Q: What does GGA-PBEsol give for the (110) surface of Hf5MoRu4 (P4/mmm) (9.1 Å film)?
A: The surface formation energy is 2.56 J m-2.

Q: What does mBJ give for Pd₂SrBaTe₂ (Pc)?
A: The effective mass of electrons is 0.24 m₀.

Task: estimate the r2SCAN meta-GGA result for Ag₂TeI₄(100) (I4/m) (16.0 Å thick layer).
Answer: ionisation energy 6.31 eV

Q: What does GGA-PBEsol give for Al₆Sc₆SiN₁₁ (Cm)?
A: The cell length a is 10.55 Å, the unit-cell edge length b is 6.314 Å and the cell length c is 9.195 Å.

Q: What does HSE06 hybrid DFT give for CuRh₅Fe₄(101) (P4/mmm) (11.7 Å thick layer)?
A: The N(E) within ~0.2 eV of EF is 0.190 states/eV per atom, the spin polarization near EF is -5.04 % and the largest local spin magnetic moment μ_spin is 3.709 μB.

Task: estimate the r2SCAN+rVV10 result for Al₃ZnCo₂ (P4/mmm).
Answer: magnetic moment per atom 0.20 Bohr magnetons per atom

Q: What does MS0 give for a neutral O monovacancy (site 1 of 5) in Mo₂ULi₂O₁₀ (P1̄) (30-atom supercell, elemental reference states) (remark: doubtful: it includes the strain energy of another functional's geometry)?
A: The energy of formation is 5.02 eV.

Task: estimate the r2SCAN meta-GGA result for a neutral Cu vacancy (site 1 of 2) in RbCuCl3 (C2/c) (40-atom cell).
Answer: average outward breathing displacement of the defect's nearest neighbours 0.357 Å and largest displacement of a host atom 0.699 Å